First-principles data

At the r2SCAN + T-matrix and Boltzmann transport level, a substitutional phosphorus impurity at the silicon site ($\mathrm{P_{Si}}$) in 4H-carborundum (4H polytype, quasi-cubic (k) Si site, charge +1, no free-carrier scattering, 1e20 defects/cm³, averaged over directions) (remark: this method missed its lab check on dopants that give free carriers; the defect's scattering is probably a little low) shows a κ$_L$ reduction at 300 K of 3.6 % and an added lattice thermal resistivity Δ(1/κ$_L$) at 300 K of 0.087 m K/kW.